Computed values

## FeGaF5 (No. 12)
r²SCAN+U results
Fe 3d orbital occupancy per atom: 6.1
centroid of the occupied Fe 3d PDOS (E_VBM = 0): -3.11 eV
Ga 4s orbital occupancy per atom: 0.4
centroid of the occupied Ga 4s PDOS (E_VBM = 0): -8.65 eV
Ga 4p orbital occupancy per atom: 0.5
centroid of the occupied Ga 4p PDOS (E_VBM = 0): -6.33 eV

## BaRh3BAs (No. 63)
DFT-r2SCAN results
Ba 5p orbital occupancy per atom: 5.9
barycentre of the filled part of the Ba 5p band referenced to the Fermi energy: -13.04 eV
Rh 4d orbital occupancy per atom: 8.4
barycentre of the filled part of the Rh 4d band referenced to the Fermi energy: -2.66 eV
B 2p orbital occupancy per atom: 2.3
barycentre of the filled part of the B 2p band referenced to the Fermi energy: -4.39 eV

## Hf4C3As (P63/mmc)
DFT-r2SCAN results
Hf 5d orbital occupancy per atom: 2.8
C 2p orbital occupancy per atom: 3.4
barycentre of the filled part of the C 2p band referenced to the Fermi energy: -3.40 eV
As 4s orbital occupancy per atom: 1.5
barycentre of the filled part of the As 4s band referenced to the Fermi energy: -11.44 eV
As 4p orbital occupancy per atom: 3.7

## La2Ni3AuSb4 (No. 115)
DFT-r2SCAN results
La 5d orbital occupancy per atom: 2.3
barycentre of the filled part of the La 5d band referenced to the Fermi energy: -2.91 eV
La 4f orbital occupancy per atom: 0.2
barycentre of the filled part of the La 4f band referenced to the Fermi energy: -1.74 eV
Ni 3d orbital occupancy per atom: 9.0
barycentre of the filled part of the Ni 3d band referenced to the Fermi energy: -1.92 eV

## PdPb2 (No. 140)
DFT-r2SCAN results
Pd 4d orbital occupancy per atom: 9.4
barycentre of the filled part of the Pd 4d band referenced to the Fermi energy: -2.95 eV
Pb 6s orbital occupancy per atom: 1.7
barycentre of the filled part of the Pb 6s band referenced to the Fermi energy: -8.23 eV
Pb 6p orbital occupancy per atom: 2.2
barycentre of the filled part of the Pb 6p band referenced to the Fermi energy: -2.99 eV

## GaV3O9 (No. 15)
DFT-r2SCAN results
O 2p orbital occupancy per atom: 4.7
centroid of the occupied O 2p PDOS (E_VBM = 0): -2.16 eV

## W2Fe5AlB2 (No. 127)
DFT-r2SCAN results
W 5d orbital occupancy per atom: 4.8
barycentre of the filled part of the W 5d band referenced to the Fermi energy: -3.43 eV
Fe 3d orbital occupancy per atom: 6.9
barycentre of the filled part of the Fe 3d band referenced to the Fermi energy: -2.31 eV
Al 3p orbital occupancy per atom: 2.4
barycentre of the filled part of the Al 3p band referenced to the Fermi energy: -4.06 eV

## Ba3Cu3Si2 (No. 166)
DFT-r2SCAN results
Ba 5p orbital occupancy per atom: 6.0
barycentre of the filled part of the Ba 5p band referenced to the Fermi energy: -14.34 eV
Cu 3d orbital occupancy per atom: 9.8
barycentre of the filled part of the Cu 3d band referenced to the Fermi energy: -3.19 eV
Si 3p orbital occupancy per atom: 4.0
barycentre of the filled part of the Si 3p band referenced to the Fermi energy: -2.35 eV

## Tl4HgPu3O12 (No. 12)
r²SCAN+U results
Pu 6d orbital occupancy per atom: 1.7
centroid of the occupied Pu 6d PDOS (E_VBM = 0): -4.26 eV
Pu 5f orbital occupancy per atom: 4.8
centroid of the occupied Pu 5f PDOS (E_VBM = 0): -2.29 eV
O 2p orbital occupancy per atom: 4.5
centroid of the occupied O 2p PDOS (E_VBM = 0): -2.75 eV

## C6H6BrClKNO3S (No. 14)
r²SCAN+rVV10 results
K 3p orbital occupancy per atom: 6.0
centroid of the occupied K 3p PDOS (E_VBM = 0): -11.60 eV
C 2p orbital occupancy per atom: 2.8
centroid of the occupied C 2p PDOS (E_VBM = 0): -4.83 eV
O 2p orbital occupancy per atom: 4.9
centroid of the occupied O 2p PDOS (E_VBM = 0): -3.56 eV

## La8Co2C (No. 12)
DFT-r2SCAN results
C 2p orbital occupancy per atom: 3.1
barycentre of the filled part of the C 2p band referenced to the Fermi energy: -1.91 eV

## Rb2TlTcI8 (No. 10)
r²SCAN+rVV10 results
Rb 4p orbital occupancy per atom: 6.0
centroid of the occupied Rb 4p PDOS (E_VBM = 0): -10.70 eV
Tl 6s orbital occupancy per atom: 1.6
centroid of the occupied Tl 6s PDOS (E_VBM = 0): -5.39 eV
Tl 6p orbital occupancy per atom: 1.4
Tc 4d orbital occupancy per atom: 5.6

## ScZrSi (P4/nmm)
DFT-r2SCAN results
Sc 3d orbital occupancy per atom: 1.7
barycentre of the filled part of the Sc 3d band referenced to the Fermi energy: -1.65 eV
Zr 4d orbital occupancy per atom: 3.2
barycentre of the filled part of the Zr 4d band referenced to the Fermi energy: -1.64 eV
Si 3p orbital occupancy per atom: 3.3
barycentre of the filled part of the Si 3p band referenced to the Fermi energy: -2.38 eV

## CaZn(TeO3)2 (No. 15)
r²SCAN+rVV10 results
Zn 3d orbital occupancy per atom: 9.9
centroid of the occupied Zn 3d PDOS (E_VBM = 0): -4.50 eV
Te 5s orbital occupancy per atom: 1.3
centroid of the occupied Te 5s PDOS (E_VBM = 0): -7.98 eV
Te 5p orbital occupancy per atom: 2.0
centroid of the occupied Te 5p PDOS (E_VBM = 0): -4.13 eV

## Ba3Fe2WO9 (P-3m1)
r²SCAN+U results
Ba 5p orbital occupancy per atom: 5.9
centroid of the occupied Ba 5p PDOS (E_VBM = 0): -10.23 eV
Fe 3d orbital occupancy per atom: 5.7
centroid of the occupied Fe 3d PDOS (E_VBM = 0): -5.14 eV
W 5d orbital occupancy per atom: 3.1
centroid of the occupied W 5d PDOS (E_VBM = 0): -4.10 eV

## Sm2(CN2)NCl (Cmmm)
DFT-r2SCAN results
Sm 5d orbital occupancy per atom: 1.5
centroid of the occupied Sm 5d PDOS (E_VBM = 0): -3.20 eV
C 2p orbital occupancy per atom: 1.9
centroid of the occupied C 2p PDOS (E_VBM = 0): -6.17 eV
N 2p orbital occupancy per atom: 3.9
centroid of the occupied N 2p PDOS (E_VBM = 0): -3.40 eV

## CsSnPO4 (No. 62)
DFT-r2SCAN results
P 3p orbital occupancy per atom: 1.1
centroid of the occupied P 3p PDOS (E_VBM = 0): -5.65 eV
O 2p orbital occupancy per atom: 5.0
centroid of the occupied O 2p PDOS (E_VBM = 0): -3.43 eV

## Ca2InBiSb (P21/m)
r²SCAN+rVV10 results
In 5s orbital occupancy per atom: 1.3
barycentre of the filled part of the In 5s band referenced to the Fermi energy: -5.78 eV
In 5p orbital occupancy per atom: 2.2
Bi 6s orbital occupancy per atom: 1.8
barycentre of the filled part of the Bi 6s band referenced to the Fermi energy: -10.83 eV
Bi 6p orbital occupancy per atom: 3.9

## Ba2Ag5Zn3 (No. 115)
DFT-r2SCAN results
Ba 5p orbital occupancy per atom: 6.0
barycentre of the filled part of the Ba 5p band referenced to the Fermi energy: -13.89 eV
Ag 4d orbital occupancy per atom: 9.9
barycentre of the filled part of the Ag 4d band referenced to the Fermi energy: -4.90 eV
Zn 3d orbital occupancy per atom: 10
barycentre of the filled part of the Zn 3d band referenced to the Fermi energy: -7.39 eV

## C19H12BrN (No. 2)
r²SCAN+rVV10 results
Br 4p orbital occupancy per atom: 5.0
centroid of the occupied Br 4p PDOS (E_VBM = 0): -2.80 eV

## YZrFe4Si4 (No. 123)
DFT-r2SCAN results
Si 3p orbital occupancy per atom: 3.2
barycentre of the filled part of the Si 3p band referenced to the Fermi energy: -3.85 eV

## Pu2SeF4 (No. 166)
r²SCAN+U results
Pu 6d orbital occupancy per atom: 1.2
centroid of the occupied Pu 6d PDOS (E_VBM = 0): -5.09 eV
Pu 5f orbital occupancy per atom: 5.2
centroid of the occupied Pu 5f PDOS (E_VBM = 0): -0.97 eV
Se 4p orbital occupancy per atom: 4.6
centroid of the occupied Se 4p PDOS (E_VBM = 0): -1.77 eV

## RaReN3 (No. 15)
DFT-r2SCAN results
Re 5d orbital occupancy per atom: 4.4
centroid of the occupied Re 5d PDOS (E_VBM = 0): -4.17 eV
N 2p orbital occupancy per atom: 4.2
centroid of the occupied N 2p PDOS (E_VBM = 0): -2.40 eV

## LiYbAlF6 (P-31c)
DFT-r2SCAN results
F 2p orbital occupancy per atom: 5.4
centroid of the occupied F 2p PDOS (E_VBM = 0): -9.32 eV